Compound  Case  Theory  Remark  Result
Co on W's site beside a vacancy of Se in free-standing monolayer 2H-WSe2  -  HSE06 hybrid DFT  may be a broken-symmetry spin state; such sites, shapes and spins missed their lab check  net spin polarization N_↑ − N_↓ in the +1 charge state 0.0 μB
Cl at the S position paired with a vacancy of S across the layer in a free-standing 2H-WS2 monolayer  -  HSE06 hybrid DFT  such sites, shapes and spins missed their lab check  net spin polarization N_↑ − N_↓ in the +1 charge state 0.0 μB; nearest-neighbor Cl–W distance in charge state +1 2.43 Å; Bader (QTAIM) charge of the Cl atom, q = +1 -0.53 e; net spin polarization N_↑ − N_↓ in the 0 charge state 1 μB; nearest-neighbor Cl–W distance in charge state 0 2.43 Å; Bader (QTAIM) charge of the Cl atom, q = 0 -0.55 e
defect complex of an oxygen vacancy and an added hydrogen atom near the a-Al2O3/a-InGa3Zn2O8 heterointerface  0.8 Å into the amorphous InGa3Zn2O8 from interface 2  HSE06 hybrid DFT  one site in one model; the passivant doesn't stay bonded at the defect  net spin moment of the cell at charge +2 1 μB; H–O bond length, the shortest bond of the H atom, in charge state +2 1.001 Å; q_IAO(H), charge state +2 0.36 e; largest Hirshfeld-projected spin on any one atom, an Ga atom, charge state +2 0.22 μB
Si vacancy near the interface of SiO2 on Si(001) under 1.5% biaxial tension  2.1 Å into the Si from interface 1, at a site bonded to 4 Si  HSE06 hybrid DFT  one site in one model; the defect moves or rebonds away from this site  net spin moment of the cell at charge 0 0.00 μB; R_min(Si-Si) across the vacancy (charge 0) 2.41 Å
defect complex of an oxygen vacancy and an added nitrogen atom near the a-Al2O3/a-InGaZnO4 heterointerface  1.6 Å into the amorphous InGaZnO4 from interface 2  HSE06 hybrid DFT  one site in one model  net spin moment of the cell at charge 0 1 μB; N–Zn bond length, the shortest bond of the N atom, in charge state 0 1.887 Å; q_IAO(N), charge state 0 -1.05 e; largest Hirshfeld-projected spin on any one atom, an N atom, charge state 0 0.74 μB
an O vacancy with 2 N in place of 2 O beside it near the interface of amorphous HfO2 on amorphous InGa3Zn2O8  0.7 Å into the amorphous InGa3Zn2O8 from interface 1  HSE06 hybrid DFT  one site in one model  net spin moment of the cell at charge -1 1 μB; largest Hirshfeld-projected spin on any one atom, an Ga atom, charge state -1 0.27 μB
O vacancy with added NH near the interface of Si4O5N2 on Si(001)  0.3 Å into the amorphous Si4O5N2 from interface 1  HSE06 hybrid DFT  one site in one model; the passivant doesn't stay bonded at the defect; its rebonding leaves an atom further out short of a bond  net spin moment of the cell at charge -2 0.00 μB
oxygen vacancy near the a-HfO2/a-InGaZnO4 interface  6.3 Å into the amorphous InGaZnO4 from interface 1, at a site bonded to 2 Ga + 1 In  HSE06 hybrid DFT  one site in one model  net spin moment of the cell at charge 0 0.00 μB; smallest Ga-In spacing across the vacancy for defect charge 0 2.77 Å